{"compound": "CH₂CO* dissociation into CH₂* and CO* on Mo(321)", "method": "optB88-vdW//rev-vdW-DF2", "remark": "not checked against measurements", "surface reaction energy ΔE, each adsorbate in its own cell [eV]": -0.02}
{"compound": "BH₂* dissociation to BH* + H* at the (0001) surface of ruthenium", "method": "r²SCAN+rVV10//rev-vdW-DF2", "remark": "not checked against measurements", "surface reaction energy ΔE, each adsorbate in its own cell [eV]": -0.01}